{"compound": "flat, adsorbate-free fcc Rh(100) surface", "system": "surface cell area 116 Å²", "method": "LAK + Boltzmann transport", "remark": "the same calculation in r2SCAN missed its lab check", "non-specularity 1 − p of electron scattering (0 if specular)": 0.440, "Δρ·d per surface, thick-film limit [μΩ cm nm]": 2.90, "surface diffuseness 1 − p of the unrelaxed structure (0 = fully specular)": 0.469, "thickness-normalized surface resistivity contribution, Δρ·t per surface, thick film, hypothetical perfectly diffuse surface [μΩ cm nm]": 6.60}
{"compound": "Al2O3/Cu(110) interface with fcc Cu and a thin melt-quenched Al2O3 layer", "system": "overlayer of 51 atoms/nm², configurational average (n = 2), 108 Å² surface supercell", "method": "r2SCAN + Boltzmann transport", "remark": "this method missed its lab check; a learned potential made the layer", "non-specularity 1 − p of electron scattering (0 if specular)": 0.447, "dρ/d(1/t) per surface in the thick-film limit, averaged over transport directions [μΩ cm nm]": 5.88, "thickness-normalized surface resistivity contribution, Δρ·t per surface, thick film, [1-10] current direction [μΩ cm nm]": 6.05, "thickness-normalized surface resistivity contribution, Δρ·t per surface, thick film, [001] current direction [μΩ cm nm]": 5.72}
{"compound": "Ni-terminated NiAl(210) surface, CsCl structure type, atomically flat and clean", "system": "1×1 surface unit cell", "method": "r2SCAN + Boltzmann transport", "remark": "this method missed its lab check on pure metals", "non-specularity 1 − p of electron scattering (0 if specular)": 0.741, "dρ/d(1/t) per surface in the thick-film limit, averaged over transport directions [μΩ cm nm]": 9.67, "thickness-normalized surface resistivity contribution, Δρ·t per surface, thick film, [001] current direction [μΩ cm nm]": 8.11, "thickness-normalized surface resistivity contribution, Δρ·t per surface, thick film, [1-20] current direction [μΩ cm nm]": 11.24, "surface diffuseness 1 − p of the unrelaxed structure (0 = fully specular)": 0.737, "thickness-normalized surface resistivity contribution, Δρ·t per surface, thick film, hypothetical perfectly diffuse surface [μΩ cm nm]": 13.06}
{"compound": "face-centred cubic aluminum (100) surface carrying one oxygen adatom per surface cell", "system": "surface cell area 128 Å²", "method": "LAK + Boltzmann transport", "remark": "the same calculation in r2SCAN missed its lab check", "non-specularity 1 − p of electron scattering (0 if specular)": 0.298, "Δρ·d per surface, thick-film limit [μΩ cm nm]": 3.45, "diffuse electron scattering cross section per defect [Å²]": 29.4, "rise in ρd above the clean-surface value, normalised to one defect per nm² [μΩ cm nm]": 3.40}
{"compound": "Si-terminated MnP-type NiSi(001) with a flat, clean surface", "system": "cut with its top layer 0.59 Å above the next (Ni) layer, 103 Å² surface cell", "method": "PBEsol + Boltzmann transport", "remark": "the same calculation in r2SCAN missed its lab check on pure metals; the bare face reconstructs in this cell", "non-specularity 1 − p of electron scattering (0 if specular)": 0.422, "dρ/d(1/t) per surface in the thick-film limit, averaged over transport directions [μΩ cm nm]": 7.33, "thickness-normalized surface resistivity contribution, Δρ·t per surface, thick film, [010] current direction [μΩ cm nm]": 8.67, "thickness-normalized surface resistivity contribution, Δρ·t per surface, thick film, [100] current direction [μΩ cm nm]": 6.01, "surface diffuseness 1 − p of the unrelaxed structure (0 = fully specular)": 0.201, "thickness-normalized surface resistivity contribution, Δρ·t per surface, thick film, hypothetical perfectly diffuse surface [μΩ cm nm]": 17.35}
{"compound": "P-3m1 Pt2Al3(01-12) under a thin melt-quenched SiO2 layer", "system": "layer of 40 atoms per nm², mean of 2 samples, 151 Å² surface cell", "method": "LAK + Boltzmann transport", "remark": "the same calculation in r2SCAN missed its lab check on pure metals; a learned potential made the layer", "non-specularity 1 − p of electron scattering (0 if specular)": 0.891, "dρ/d(1/t) per surface in the thick-film limit, averaged over transport directions [μΩ cm nm]": 25.95, "thickness-normalized surface resistivity contribution, Δρ·t per surface, thick film, [2-1-10] current direction [μΩ cm nm]": 21.39, "thickness-normalized surface resistivity contribution, Δρ·t per surface, thick film, [01-1-1] current direction [μΩ cm nm]": 30.50}
{"compound": "bcc Mo(110) surface with randomly deposited C at a coverage of 8.0 atoms/nm² after annealing", "system": "average of 2 samples, 112 Å² surface supercell", "method": "r2SCAN + Boltzmann transport", "remark": "this method missed its lab check", "non-specularity 1 − p of electron scattering (0 if specular)": 0.754, "dρ/d(1/t) per surface in the thick-film limit, averaged over transport directions [μΩ cm nm]": 7.94, "thickness-normalized surface resistivity contribution, Δρ·t per surface, thick film, [001] current direction [μΩ cm nm]": 9.25, "thickness-normalized surface resistivity contribution, Δρ·t per surface, thick film, [1-10] current direction [μΩ cm nm]": 6.63}
{"compound": "Al-terminated C2/m CuAl(001) under a thin melt-quenched TiN layer", "system": "layer of 44 atoms per nm², mean of 2 samples, cut with its top layer 0.22 Å above the next (Al) layer, termination variant 1, 146 Å² surface cell, cell with β = 125°", "method": "PBEsol + Boltzmann transport", "remark": "the same calculation in r2SCAN missed its lab check on pure metals; a learned potential made the layer; the bare face reconstructs in this cell; so thin a layer can crystallize, which makes the result depend on the cell", "non-specularity 1 − p of electron scattering (0 if specular)": 0.813, "dρ/d(1/t) per surface in the thick-film limit, averaged over transport directions [μΩ cm nm]": 18.85, "thickness-normalized surface resistivity contribution, Δρ·t per surface, thick film, [010] current direction [μΩ cm nm]": 14.59, "thickness-normalized surface resistivity contribution, Δρ·t per surface, thick film, [100] current direction [μΩ cm nm]": 23.09}
{"compound": "MnP-type NiSi(010) under a thin melt-quenched Ru layer", "system": "layer of 30 atoms per nm², mean of 2 samples, 114 Å² surface cell", "method": "LAK + Boltzmann transport", "remark": "the same calculation in r2SCAN missed its lab check on pure metals; a learned potential made the layer; so thin a layer can crystallize, which makes the result depend on the cell", "non-specularity 1 − p of electron scattering (0 if specular)": 0.832, "dρ/d(1/t) per surface in the thick-film limit, averaged over transport directions [μΩ cm nm]": 18.10, "thickness-normalized surface resistivity contribution, Δρ·t per surface, thick film, [100] current direction [μΩ cm nm]": 14.04, "thickness-normalized surface resistivity contribution, Δρ·t per surface, thick film, [001] current direction [μΩ cm nm]": 22.15}
{"compound": "fcc Al(111) under a thin melt-quenched Ru layer", "system": "layer of 29 atoms per nm², mean of 2 samples, 111 Å² surface cell", "method": "LAK + Boltzmann transport", "remark": "the same calculation in r2SCAN missed its lab check; a learned potential made the layer; so thin a layer can crystallize, which makes the result depend on the cell", "non-specularity 1 − p of electron scattering (0 if specular)": 0.912, "Δρ·d per surface, thick-film limit [μΩ cm nm]": 8.82}
{"compound": "CsCl-type RhAl(110) with a flat, clean surface", "system": "100 Å² surface cell", "method": "r2SCAN + Boltzmann transport", "remark": "this method missed its lab check on pure metals", "non-specularity 1 − p of electron scattering (0 if specular)": 0.102, "dρ/d(1/t) per surface in the thick-film limit, averaged over transport directions [μΩ cm nm]": 2.90, "thickness-normalized surface resistivity contribution, Δρ·t per surface, thick film, [001] current direction [μΩ cm nm]": 1.69, "thickness-normalized surface resistivity contribution, Δρ·t per surface, thick film, [1-10] current direction [μΩ cm nm]": 4.17, "surface diffuseness 1 − p of the unrelaxed structure (0 = fully specular)": 0.098, "thickness-normalized surface resistivity contribution, Δρ·t per surface, thick film, hypothetical perfectly diffuse surface [μΩ cm nm]": 28.30}
{"compound": "fcc Cu(110) with 12.9 O atoms per nm², deposited at random and annealed", "system": "mean of 2 samples, 108 Å² surface cell", "method": "LAK + Boltzmann transport", "remark": "the same calculation in r2SCAN missed its lab check; some of the deposited atoms didn't stay; a lower electronic state was found but not used", "non-specularity 1 − p of electron scattering (0 if specular)": 0.595, "dρ/d(1/t) per surface in the thick-film limit, averaged over transport directions [μΩ cm nm]": 7.84, "thickness-normalized surface resistivity contribution, Δρ·t per surface, thick film, [1-10] current direction [μΩ cm nm]": 7.63, "thickness-normalized surface resistivity contribution, Δρ·t per surface, thick film, [001] current direction [μΩ cm nm]": 8.06}
{"compound": "SiOCH/NiSi(010) interface with a thin melt-quenched SiOCH layer on MnP-type NiSi", "system": "overlayer of 50 atoms/nm², configurational average (n = 2), 114 Å² surface supercell", "method": "PBEsol + Boltzmann transport", "remark": "the same calculation in r2SCAN missed its lab check on pure metals; a learned potential made the layer", "non-specularity 1 − p of electron scattering (0 if specular)": 0.845, "dρ/d(1/t) per surface in the thick-film limit, averaged over transport directions [μΩ cm nm]": 18.36, "thickness-normalized surface resistivity contribution, Δρ·t per surface, thick film, [100] current direction [μΩ cm nm]": 13.81, "thickness-normalized surface resistivity contribution, Δρ·t per surface, thick film, [001] current direction [μΩ cm nm]": 22.91}
{"compound": "C54 TiSi2(001) roughened by 0.75 monolayer of its own atoms on random lattice sites", "system": "mean of 2 samples, 157 Å² surface cell, with a the shortest axis and c the longest", "method": "r2SCAN + Boltzmann transport", "remark": "this method missed its lab check on pure metals; the bare face reconstructs in this cell", "non-specularity 1 − p of electron scattering (0 if specular)": 0.804, "dρ/d(1/t) per surface in the thick-film limit, averaged over transport directions [μΩ cm nm]": 13.20, "thickness-normalized surface resistivity contribution, Δρ·t per surface, thick film, [100] current direction [μΩ cm nm]": 15.01, "thickness-normalized surface resistivity contribution, Δρ·t per surface, thick film, [010] current direction [μΩ cm nm]": 11.38}
{"compound": "C11b MoSi2(100) with a flat, clean surface", "system": "primitive surface cell", "method": "r2SCAN + Boltzmann transport", "remark": "this method missed its lab check on pure metals", "non-specularity 1 − p of electron scattering (0 if specular)": 0.035, "dρ/d(1/t) per surface in the thick-film limit, averaged over transport directions [μΩ cm nm]": 2.84, "thickness-normalized surface resistivity contribution, Δρ·t per surface, thick film, [010] current direction [μΩ cm nm]": 1.23, "thickness-normalized surface resistivity contribution, Δρ·t per surface, thick film, [001] current direction [μΩ cm nm]": 4.47, "surface diffuseness 1 − p of the unrelaxed structure (0 = fully specular)": 0.049, "thickness-normalized surface resistivity contribution, Δρ·t per surface, thick film, hypothetical perfectly diffuse surface [μΩ cm nm]": 82.00}
{"compound": "Al/Ni-terminated D513 Ni2Al3(10-10) with a flat, clean surface", "system": "cut with its top layer 1.16 Å above the next (Al/Ni) layer, primitive surface cell", "method": "r2SCAN + Boltzmann transport", "remark": "this method missed its lab check on pure metals", "non-specularity 1 − p of electron scattering (0 if specular)": 0.141, "dρ/d(1/t) per surface in the thick-film limit, averaged over transport directions [μΩ cm nm]": 4.39, "thickness-normalized surface resistivity contribution, Δρ·t per surface, thick film, [1-210] current direction [μΩ cm nm]": 2.10, "thickness-normalized surface resistivity contribution, Δρ·t per surface, thick film, [0001] current direction [μΩ cm nm]": 6.68, "surface diffuseness 1 − p of the unrelaxed structure (0 = fully specular)": 0.159, "thickness-normalized surface resistivity contribution, Δρ·t per surface, thick film, hypothetical perfectly diffuse surface [μΩ cm nm]": 31.02}
{"compound": "CsCl-type IrAl(110) roughened by a two-layer-high mound of about one monolayer of its own atoms", "system": "surface cell area 101 Å²", "method": "LAK + Boltzmann transport", "remark": "the same calculation in r2SCAN missed its lab check on pure metals; a wider cell would probably scatter more", "non-specularity 1 − p of electron scattering (0 if specular)": 0.411, "dρ/d(1/t) per surface in the thick-film limit, averaged over transport directions [μΩ cm nm]": 20.08, "thickness-normalized surface resistivity contribution, Δρ·t per surface, thick film, [001] current direction [μΩ cm nm]": 12.11, "thickness-normalized surface resistivity contribution, Δρ·t per surface, thick film, [1-10] current direction [μΩ cm nm]": 28.30}
{"compound": "Al-terminated L10 TiAl(110) with a flat, clean surface", "system": "1×1 surface unit cell", "method": "LAK + Boltzmann transport", "remark": "the same calculation in r2SCAN missed its lab check on pure metals", "non-specularity 1 − p of electron scattering (0 if specular)": 0.063, "dρ/d(1/t) per surface in the thick-film limit, averaged over transport directions [μΩ cm nm]": 1.03, "thickness-normalized surface resistivity contribution, Δρ·t per surface, thick film, [1-10] current direction [μΩ cm nm]": 1.49, "thickness-normalized surface resistivity contribution, Δρ·t per surface, thick film, [001] current direction [μΩ cm nm]": 0.56, "surface diffuseness 1 − p of the unrelaxed structure (0 = fully specular)": 0.085, "thickness-normalized surface resistivity contribution, Δρ·t per surface, thick film, hypothetical perfectly diffuse surface [μΩ cm nm]": 16.39}
{"compound": "Al/Zr-terminated L12 Zr3Al(100) with a flat, clean surface", "system": "1×1 surface unit cell", "method": "LAK + Boltzmann transport", "remark": "the same calculation in r2SCAN missed its lab check on pure metals", "non-specularity 1 − p of electron scattering (0 if specular)": 0.188, "Δρ·d per surface, thick-film limit [μΩ cm nm]": 5.28, "surface diffuseness 1 − p of the unrelaxed structure (0 = fully specular)": 0.180, "thickness-normalized surface resistivity contribution, Δρ·t per surface, thick film, hypothetical perfectly diffuse surface [μΩ cm nm]": 28.05}
{"compound": "hcp Ru(11-20) with a flat, clean surface", "system": "surface cell area 80 Å²", "method": "LAK + Boltzmann transport", "remark": "the same calculation in r2SCAN missed its lab check", "non-specularity 1 − p of electron scattering (0 if specular)": 0.645, "dρ/d(1/t) per surface in the thick-film limit, averaged over transport directions [μΩ cm nm]": 4.96, "thickness-normalized surface resistivity contribution, Δρ·t per surface, thick film, [0001] current direction [μΩ cm nm]": 2.53, "thickness-normalized surface resistivity contribution, Δρ·t per surface, thick film, [1-100] current direction [μΩ cm nm]": 7.38, "surface diffuseness 1 − p of the unrelaxed structure (0 = fully specular)": 0.661, "thickness-normalized surface resistivity contribution, Δρ·t per surface, thick film, hypothetical perfectly diffuse surface [μΩ cm nm]": 7.68}
{"compound": "Al-terminated θ-CuAl2(110) with 8.0 F atoms per nm², deposited at random and annealed", "system": "mean of 2 samples, cut with its top layer 1.35 Å above the next (Al) layer, termination variant 1, 163 Å² surface cell", "method": "LAK + Boltzmann transport", "remark": "the same calculation in r2SCAN missed its lab check on pure metals", "non-specularity 1 − p of electron scattering (0 if specular)": 0.707, "dρ/d(1/t) per surface in the thick-film limit, averaged over transport directions [μΩ cm nm]": 9.50, "thickness-normalized surface resistivity contribution, Δρ·t per surface, thick film, [001] current direction [μΩ cm nm]": 8.63, "thickness-normalized surface resistivity contribution, Δρ·t per surface, thick film, [1-10] current direction [μΩ cm nm]": 10.37}
{"compound": "fcc Ir(100) with an ordered adlayer of one H atom per primitive surface cell", "system": "primitive surface cell", "method": "PBEsol + Boltzmann transport", "remark": "the same calculation in r2SCAN missed its lab check; the layer's order was imposed; the layer has no moiré or disorder to scatter from", "non-specularity 1 − p of electron scattering (0 if specular)": 0.228, "Δρ·d per surface, thick-film limit [μΩ cm nm]": 1.67}
{"compound": "TiN/PdSi(010) interface with a thin melt-quenched TiN layer on MnP-type PdSi", "system": "overlayer of 44 atoms/nm², configurational average (n = 2), 137 Å² surface supercell", "method": "r2SCAN + Boltzmann transport", "remark": "this method missed its lab check on pure metals; a learned potential made the layer; so thin a layer can crystallize, which makes the result depend on the cell; a lower electronic state was found but not used", "non-specularity 1 − p of electron scattering (0 if specular)": 0.904, "dρ/d(1/t) per surface in the thick-film limit, averaged over transport directions [μΩ cm nm]": 20.77, "thickness-normalized surface resistivity contribution, Δρ·t per surface, thick film, [100] current direction [μΩ cm nm]": 15.54, "thickness-normalized surface resistivity contribution, Δρ·t per surface, thick film, [001] current direction [μΩ cm nm]": 26.02}
{"compound": "Si-terminated IrSi(101) surface, MnP structure type, atomically flat and clean", "system": "cut with its top layer 0.52 Å above the next (Si) layer, termination variant 1, primitive surface cell", "method": "PBEsol + SOC + Boltzmann transport", "remark": "the same calculation in r2SCAN missed its lab check on pure metals", "non-specularity 1 − p of electron scattering (0 if specular)": 0.682, "dρ/d(1/t) per surface in the thick-film limit, averaged over transport directions [μΩ cm nm]": 23.33, "thickness-normalized surface resistivity contribution, Δρ·t per surface, thick film, [010] current direction [μΩ cm nm]": 0.64, "thickness-normalized surface resistivity contribution, Δρ·t per surface, thick film, [10-1] current direction [μΩ cm nm]": 46.24, "surface diffuseness 1 − p of the unrelaxed structure (0 = fully specular)": 0.626, "thickness-normalized surface resistivity contribution, Δρ·t per surface, thick film, hypothetical perfectly diffuse surface [μΩ cm nm]": 34.22}